First-principles data

## SbSeO (space group C2)
r2SCAN+D3(BJ) results
hole effective mass (harmonic mean over directions): 0.658 m_e
Voigt–Reuss–Hill shear modulus: 12.95 GPa
Young's modulus E in the Hill approximation: 32.30 GPa
VRH Poisson's ratio: 0.247

## Ba4O3 (space group P-43m)
AM05 results
remark: doubtful: the gap is so narrow that the bands may be inverted
hole effective mass (harmonic mean over directions): 0.513 m_e

## Sn2S3Se (space group P-1), sheet, 2 layers
r2SCAN+D3(BJ) results
remark: doubtful
hole effective mass (harmonic mean over directions): 0.495 m_e

## ordered Al₀.₅Ga₀.₅SiO₃ (space group P31m)
HSE06 hybrid DFT results
hole effective mass (harmonic mean over directions): 0.707 m_e
energy relative to the composition-weighted average of GaSiO₃ and AlSiO₃ in their P3̄1m forms: -17.82 meV atom⁻¹

## PdPtSe₂O₆ (space group P1̄)
r2SCAN+rVV10 results
hole effective mass (harmonic mean over directions): 2.608 m_e
Voigt–Reuss–Hill shear modulus: 13.54 GPa
Young's modulus E in the Hill approximation: 35.10 GPa
VRH Poisson's ratio: 0.296

## Mg₂SbAsTe₄Br₂ (space group Cm)
DFT (PBEsol) results
hole effective mass (harmonic mean over directions): 0.475 m_e
energy relative to the composition-weighted average of MgSbTe₂Br and MgAsTe₂Br in their C2/m forms: 2.243 meV atom⁻¹

## Na₂CaMgBr₆ (space group R3)
r2SCAN meta-GGA results
hole effective mass (harmonic mean over directions): 1.023 m_e

## ordered Sn₁.₅Si₁.₅N₄ (space group Cc)
HSE06 hybrid DFT results
remark: doubtful
hole effective mass (harmonic mean over directions): 1.405 m_e